formula, symmetry, system, theory, mean atomic volume [Å³/atom]
CdSn2ZnO4, "Imm2, #44", at 6 GPa, r2SCAN+D3(BJ), 14.5